Simulation summary

Task: estimate the r2SCAN+rVV10 result for a free-standing (110) film of 8 cation layers cut from tetragonal (P42/nmc) ZrO2 (indexed on a 3.6 × 3.6 × 5.2 Å cell, with 2 × (O replaced by 2 F) on each face per 26 Å² cell) (remark: not checked against measurements; it may have no barrier to the lower form; only metastable).
Answer: interlayer relaxation between cation layers 1 and 2 relative to the bulk (numbered from the surface, averaged over both faces) 7.8 %, interlayer relaxation between cation layers 2 and 3 relative to the bulk (numbered from the surface, averaged over both faces) -2.0 %, interlayer relaxation between cation layers 3 and 4 relative to the bulk (numbered from the surface, averaged over both faces) 0.5 % and interlayer relaxation between cation layers 4 and 5 relative to the bulk (numbered from the surface, averaged over both faces) 0.0 %

Task: estimate the r2SCAN+rVV10 result for a (100)-cut slab of B1-MgO (Fm-3m) with 8 cationic layers and vacuum on both sides ((2×2) surface cell of 35 Å², 4 HF adsorbed per side) (remark: not checked against measurements; it may have no barrier to the lower form; sensitive to the arrangement of H; only metastable).
Answer: bulk-referenced out-of-plane strain between cation planes 1 and 2 (labeled from the higher-vacuum-level side) 8.1 %, bulk-referenced out-of-plane strain between cation planes 2 and 3 (labeled from the higher-vacuum-level side) -1.0 %, bulk-referenced out-of-plane strain between cation planes 3 and 4 (labeled from the higher-vacuum-level side) 0.3 %, bulk-referenced out-of-plane strain between cation planes 4 and 5 (labeled from the higher-vacuum-level side) 0.1 %, bulk-referenced out-of-plane strain between cation planes 5 and 6 (labeled from the higher-vacuum-level side) 0.1 % and bulk-referenced out-of-plane strain between cation planes 6 and 7 (labeled from the higher-vacuum-level side) -0.1 %

Task: estimate the r2SCAN+rVV10 result for a vacuum-separated HfO2 (210) slab containing 7 cation planes and constructed from the antipolar orthorhombic structure (space group Pbca) (pristine surface, indexed using lattice parameters 10.0, 5.2 and 5.0 Å) (remark: this method missed its lab check).
Answer: bulk-referenced out-of-plane strain between cation planes 1 and 2 (labeled from the higher-vacuum-level side) -11.3 %, bulk-referenced out-of-plane strain between cation planes 2 and 3 (labeled from the higher-vacuum-level side) 7.1 %, bulk-referenced out-of-plane strain between cation planes 3 and 4 (labeled from the higher-vacuum-level side) -1.0 %, bulk-referenced out-of-plane strain between cation planes 4 and 5 (labeled from the higher-vacuum-level side) -2.8 %, bulk-referenced out-of-plane strain between cation planes 5 and 6 (labeled from the higher-vacuum-level side) 7.4 % and bulk-referenced out-of-plane strain between cation planes 6 and 7 (labeled from the higher-vacuum-level side) -17.3 %

Q: What does r2SCAN+rVV10 give for a free-standing (001) film of 6 cation layers cut from antipolar orthorhombic (Pbca) Hf0.5Zr0.5O2 (indexed on a 10.0 × 5.2 × 5.1 Å cell, Hf and Zr in alternate planes, at -1.5% biaxial strain, bare) (remark: this method missed its lab check)?
A: The interlayer relaxation between cation layers 1 and 2 relative to the bulk (numbered from the surface, averaged over both faces) is -9.5 %, the interlayer relaxation between cation layers 2 and 3 relative to the bulk (numbered from the surface, averaged over both faces) is 1.9 % and the interlayer relaxation between cation layers 3 and 4 relative to the bulk (numbered from the surface, averaged over both faces) is 0.1 %.

Q: What does r2SCAN+rVV10 give for a freestanding (110) film of cubic-phase CeO2 (fluorite, space group Fm-3m) with a thickness of 7 cation layers (unpassivated) (remark: this method missed its lab check)?
A: The interlayer relaxation between cation layers 1 and 2 relative to the bulk (numbered from the surface, averaged over both faces) is -13.1 %, the interlayer relaxation between cation layers 2 and 3 relative to the bulk (numbered from the surface, averaged over both faces) is 6.2 % and the interlayer relaxation between cation layers 3 and 4 relative to the bulk (numbered from the surface, averaged over both faces) is -1.4 %.

Q: What does r2SCAN+rVV10 give for the 8-cation-layer unsupported (100) slab of anatase TiO2 (space group I41/amd) ((2×1) surface cell of 72 Å², 7 H2O adsorbed per side) (remark: not checked against measurements)?
A: The interlayer relaxation between cation layers 1 and 2 relative to the bulk (numbered from the surface, averaged over both faces) is -2.6 %, the interlayer relaxation between cation layers 2 and 3 relative to the bulk (numbered from the surface, averaged over both faces) is 2.3 %, the interlayer relaxation between cation layers 3 and 4 relative to the bulk (numbered from the surface, averaged over both faces) is -1.3 % and the interlayer relaxation between cation layers 4 and 5 relative to the bulk (numbered from the surface, averaged over both faces) is 1.4 %.

Q: What does r2SCAN+rVV10 give for a substrate-free film of 6 cation layers cut parallel to (10-10) from a wurtzite-type AlN crystal (P63mc) ((2×1) surface cell of 31 Å², 3 HF adsorbed per side) (remark: not checked against measurements)?
A: The interlayer relaxation between cation layers 1 and 2 relative to the bulk (numbered from the surface, averaged over both faces) is 0.0 %, the interlayer relaxation between cation layers 2 and 3 relative to the bulk (numbered from the surface, averaged over both faces) is 0.0 % and the interlayer relaxation between cation layers 3 and 4 relative to the bulk (numbered from the surface, averaged over both faces) is 0.0 %.

Q: What does r2SCAN+rVV10 give for a substrate-free film of 5 cation layers cut parallel to (11-20) from a wurtzite-type GaN crystal (P63mc) (unpassivated) (remark: this method missed its lab check)?
A: The interlayer relaxation between cation layers 1 and 2 relative to the bulk (numbered from the surface, averaged over both faces) is -15.5 % and the interlayer relaxation between cation layers 2 and 3 relative to the bulk (numbered from the surface, averaged over both faces) is 2.9 %.

Q: What does r2SCAN+rVV10 give for an isolated slab of 6 cation layers cleaved from bulk α-Al2O3 (corundum, R-3c) along the (11-20) plane (pristine surface, indexed using lattice parameters 4.8, 4.8 and 13.0 Å) (remark: this method missed its lab check)?
A: The interlayer relaxation between cation layers 1 and 2 relative to the bulk (numbered from the surface, averaged over both faces) is -0.7 %, the interlayer relaxation between cation layers 2 and 3 relative to the bulk (numbered from the surface, averaged over both faces) is 0.3 % and the interlayer relaxation between cation layers 3 and 4 relative to the bulk (numbered from the surface, averaged over both faces) is 0.0 %.